First-principles data

wurtzite BeO with Zn on 33.3% of the cation sites, stress-free, one quasi-random Be32Zn16O48 cell | r²SCAN+rVV10 | mean net Bader charge of Zn 1.28 e
Zn and Zr co-doped wurtzite Al0.75Sc0.25N (4.17% and 4.17% of cation sites, respectively), stress-free, one quasi-random Al32Sc12Zr2Zn2N48 cell | r²SCAN+rVV10 | mean net Bader charge of Zn 1.07 e
layered hexagonal Zn0.67Mg0.33O doped with 16.7 cat% Ca, held flat, stress-free, one quasi-random Zn24Mg16Ca8O48 cell | r²SCAN+rVV10 | mean net Bader charge of Zn 1.28 e | mean net Bader charge of Mg 1.74 e | mean net Bader charge of Ca 1.51 e | mean net Bader charge of O -1.47 e
layered hexagonal (held flat) ZnS with Cd on 33.3% of the cation sites, stress-free, one quasi-random Zn32Cd16S48 cell | r²SCAN+rVV10 | mean net Bader charge of Zn 1.00 e | mean net Bader charge of Cd 0.98 e | mean net Bader charge of S -0.99 e